DFT results

Within DFT-LDA, orthorhombic Mn₂SeSO₈ [Amm2, orthorhombic] (remark: doubtful: it includes the strain energy of another functional's geometry) is found to have an E_mix (ref. MnSO₄ and MnSeO₄, both Cmcm) of 6.418 meV/atom.